r2SCAN's bands fitted to HSE06's (with spin-orbit coupling) gives tetragonal Ba₂CuScO₄ [P4/mmm] a band gap of the bands used, in HSE06 with spin-orbit coupling of 3.41 eV.
r2SCAN's bands fitted to HSE06's (with spin-orbit coupling) gives Mg3Te2Se [Cmc21] (temperature: 600, bands: hse06, carriers: holes, doping: 19) a band gap of the bands used, in HSE06 with spin-orbit coupling of 3.13 eV.
r2SCAN's bands fitted to HSE06's (with spin-orbit coupling) gives CaC2-type barium dioxide a band gap of the bands used, in HSE06 with spin-orbit coupling of 3.80 eV.
r2SCAN's bands fitted to HSE06's (with spin-orbit coupling) predicts that rhombohedral ZnInAsSe [R3m] has a band gap of the bands used, in HSE06 with spin-orbit coupling of 0.97 eV.
r2SCAN's bands fitted to HSE06's (with spin-orbit coupling) gives wurtz-stannite Cu₂CdSiS₄ a band gap of the bands used, in HSE06 with spin-orbit coupling of 2.33 eV.
r2SCAN's bands fitted to HSE06's (with spin-orbit coupling) predicts that tetragonal Ga₄SnSb₂Te [I4̄2m] has a band gap of the bands used, in HSE06 with spin-orbit coupling of 0.63 eV.
r2SCAN's bands fitted to HSE06's (with spin-orbit coupling) predicts that tetragonal Cu₂ZnSiTe₄ [I4̄2m] has a band gap of the bands used, in HSE06 with spin-orbit coupling of 0.98 eV.
r2SCAN's bands fitted to HSE06's (with spin-orbit coupling) predicts that tetragonal Zn₂OS [I4̄2d] has a band gap of the bands used, in HSE06 with spin-orbit coupling of 2.48 eV.